gaseous InH2(C2H4), name: (ethylene)dihydridoindium
functional: ωB97M-V//ωB97X-D3(BJ)
remark: not checked against measurements
adiabatic electron affinity: 1.07 eV

gaseous RuF(CO)3, name: tricarbonylfluororuthenium
functional: ωB97M-V//ωB97X-D3(BJ)
remark: not checked against measurements; unsure, as CCSD(T) disagrees
adiabatic electron affinity: 2.41 eV

gaseous Ru(allyl), name: (allyl)ruthenium
functional: r²SCAN-D4//ωB97X-D3(BJ)
remark: not checked against measurements; a ground state's spin is unsure; lacks the spin-orbit correction
adiabatic electron affinity: 0.50 eV

gaseous SiFBr3, name: tribromofluorosilane
functional: B2GP-PLYP-D3(BJ)//ωB97X-D3(BJ)
remark: not checked against measurements
adiabatic electron affinity: 1.03 eV
anion vertical detachment energy: 2.80 eV

gaseous GeH3(CF3), name: (trifluoromethyl)germane
functional: B2GP-PLYP-D3(BJ)//ωB97X-D3(BJ)
remark: not checked against measurements; the ion is at best metastable
adiabatic electron affinity: -0.42 eV
anion vertical detachment energy: 1.54 eV

gaseous BHPh, name: hydrido(phenyl)boron
functional: ωB97M-V//ωB97X-D3(BJ)
remark: not checked against measurements
adiabatic electron affinity: 0.65 eV

gaseous SiF2BrI, name: bromodifluoroiodosilane
functional: CCSD(T)//ωB97X-D3(BJ)
remark: not checked against measurements
adiabatic electron affinity: 1.07 eV
anion vertical detachment energy: 2.67 eV

gaseous TeOBr, name: bromooxotellurium
functional: PBE0-D3(BJ)//ωB97X-D3(BJ)
remark: not checked against measurements; a ground state's spin is unsure
adiabatic electron affinity: 2.17 eV
anion vertical detachment energy: 2.26 eV

gaseous Cu(nacnac)(NH3), name: ammine(N,N'-dimethyl-2,4-pentanediiminato)copper
functional: ωB97M-V//ωB97X-D3(BJ)
remark: not checked against measurements; the ion is at best metastable; a dipole-bound anion wouldn't show in this basis
adiabatic electron affinity (the anion is in loosely held pieces): -0.65 eV

gaseous (CF3)2COH
functional: ωB97M-V//ωB97X-D3(BJ)
remark: not checked against measurements
adiabatic electron affinity: 2.10 eV

gaseous C2F3, name: trifluorovinyl radical
functional: CCSD(T)//ωB97X-D3(BJ)
adiabatic electron affinity: 2.38 eV

gaseous SnH3(OH), name: trihydrido(hydroxo)tin
functional: ωB97M-V//ωB97X-D3(BJ)
remark: not checked against measurements; the ion is at best metastable
adiabatic electron affinity: -0.09 eV
anion vertical detachment energy: 1.33 eV

gaseous MnO2Cl, name: chlorodioxomanganese
functional: CCSD(T)//ωB97X-D3(BJ)
remark: not checked against measurements; a large triples correction; a ground state's spin is unsure; spin-contaminated
adiabatic electron affinity: 3.17 eV

gaseous GeCl2(OSiMe3), name: dichloro(trimethylsiloxo)germanium
functional: ωB97M-V//ωB97X-D3(BJ)
remark: not checked against measurements
adiabatic electron affinity: 3.66 eV

gaseous CF3CF2CH3, name: 1,1,1,2,2-pentafluoropropane
functional: B2GP-PLYP-D3(BJ)//ωB97X-D3(BJ)
remark: not checked against measurements; the ion is at best metastable
adiabatic electron affinity (the anion is much stretched): -0.87 eV
anion vertical detachment energy (the anion is much stretched): 2.36 eV

gaseous Ta(NH2)4, name: tetraamidotantalum
functional: ωB97M-V//ωB97X-D3(BJ)
remark: not checked against measurements; the ion is at best metastable
adiabatic electron affinity: -0.25 eV
anion vertical detachment energy: 0.58 eV

gaseous Ag, name: silver atom
functional: ωB97M-V//ωB97X-D3(BJ)
remark: not checked against measurements
adiabatic electron affinity: 1.09 eV

gaseous PH2F, name: fluorophosphine
functional: PBE0-D3(BJ)//ωB97X-D3(BJ)
remark: not checked against measurements; the ion is at best metastable
adiabatic electron affinity: -0.34 eV
anion vertical detachment energy: 0.86 eV

gaseous CoCp(OH2), name: aqua(cyclopentadienyl)cobalt
functional: B2GP-PLYP-D3(BJ)//ωB97X-D3(BJ)
remark: not checked against measurements; spin-contaminated
adiabatic electron affinity (the anion is rearranged): 0.79 eV
anion vertical detachment energy (the anion is rearranged): 1.33 eV

gaseous ScClBr, name: bromochloroscandium
functional: ωB97M-V//ωB97X-D3(BJ)
remark: not checked against measurements
adiabatic electron affinity: 1.60 eV

gaseous Ru(PhEt)(chd), name: (1,3-cyclohexadiene)(ethylbenzene)ruthenium
functional: ωB97M-V//ωB97X-D3(BJ)
remark: not checked against measurements; the ion is at best metastable
adiabatic electron affinity: -0.63 eV
anion vertical detachment energy: 0.22 eV

gaseous SiH2ClBr, name: bromochlorosilane
functional: ωB97M-V//ωB97X-D3(BJ)
remark: not checked against measurements
adiabatic electron affinity: 0.47 eV
anion vertical detachment energy: 2.54 eV

gaseous Ni(C2H4), name: (ethylene)nickel
functional: ωB97M-V//ωB97X-D3(BJ)
remark: not checked against measurements; more diffuse functions might bind the anion more
adiabatic electron affinity: 0.13 eV
anion vertical detachment energy: 0.11 eV

gaseous GeH3(OiPr), name: isopropoxygermane
functional: PBE0-D3(BJ)//ωB97X-D3(BJ)
remark: not checked against measurements; the ion is at best metastable
adiabatic electron affinity: -0.54 eV
anion vertical detachment energy: 1.26 eV